Calculated properties

crystal & case & method & remark & unrelaxed binding energy of HfF (cost of removal as a neutral unit, all atoms fixed) [eV] \\
\hline
fluorinated m-HfO$_{2}$(-111) slab with F coverage of 18.3 nm⁻² & recoil ejection of HfF from the surface, kick 25° from the outward normal at a random open azimuth to the group HfF as a whole, which has 3 Hf-O and 4 Hf-F bonds to the surface and whose Hf lies 1.78 Å below the highest atom, 1.31 nm² cell at 0 K & HSE06 on r2SCAN geometries & not checked against measurements & 20.13 \\